Simulation summary

crystal	space group	theory	σ_abs/V for a small spherical nanoparticle in water at λ = 400–700 nm [μm²/μm³]	σ_abs/V for a small spherical nanoparticle in water at λ = 700–1350 nm [μm²/μm³]
tetragonal Al1 Au2 Mg1 Sr1	I-4m2	r²SCAN	26	4.0
hexagonal Co3 Ru1 Y2	P6_3/mmc	r²SCAN	11	4.3
Sr3Pd2Bi4	C2/m	r²SCAN+rVV10	14	3.5
monoclinic Ca1 La5 P6	C2/m	r²SCAN+rVV10	13	8.3
orthorhombic Ge3 Ir2 Tb3	Cmcm	r²SCAN	14	6.6
orthorhombic Ag1 Ca2 Ni2	Immm	r²SCAN	17	6.6
hexagonal Al5 Ba5 Si1	P-6m2	r²SCAN	15	4.9
monoclinic Ir2 Nb1 Te6	C2/m	r²SCAN+rVV10	13	6.3
AuTl2	I4/mcm	r²SCAN	14	3.3
rhombohedral N1 O1 Ti3	R3c	r²SCAN	14	5.0
Mg3Ag2Ga	P4/mmm	r²SCAN	9.6	2.3
orthorhombic Pt1 Rh1 W1	Imm2	r²SCAN	7.1	3.3
hexagonal Cu2 Zn3 Zr3	P-62m	r²SCAN	18	4.4
hexagonal Au1 C2 P1 Zr4	P-6m2	r²SCAN	14	6.5
MgPt2In3	Pmc21	r²SCAN	15	4.3
orthorhombic Al2 Fe1 Y1	Cmcm	r²SCAN	16	4.7
monoclinic titanium monoselenide (TiSe)	P2_1/m	r²SCAN+rVV10	19	7.7
Tb4RhIn	F-43m	r²SCAN	15	5.9
tetragonal Pd12 Sr1	I4/mmm	r²SCAN	17	4.5
La3Ir2PdSn3	P-62m	r²SCAN	12	4.5
hexagonal Sc1 Sn1 Zn1	P6_3/mmc	r²SCAN	13	3.2
Pd3Zn4	R-3m	r²SCAN	27	2.7
monoclinic Ag2 Au3 Zn7	P2/m	r²SCAN	13	3.5
Sc4Ru7Si6	Im-3m	r²SCAN	11	5.0
monoclinic Ag1 Pd4 Sb1	C2/m	r²SCAN	21	4.7
tetragonal Co1 La2 N1 Pd1	P4/mmm	r²SCAN	19	6.8
rhombohedral La1 Sb2 Y1	R-3m	r²SCAN+rVV10	12	4.8
trigonal Al1 Bi1 S2	P3m1	r²SCAN+rVV10	18	14
Hf2MoAg	P4/mmm	r²SCAN	13	6.6
tetragonal Ag1 Ga4 La2 Pd3	P-4m2	r²SCAN	30	4.8
hexagonal C2 Ga1 Ge1 Nb4	P-6m2	r²SCAN	12	5.4
hexagonal C2 Ga1 Si1 Ti4	P-6m2	r²SCAN	14	4.9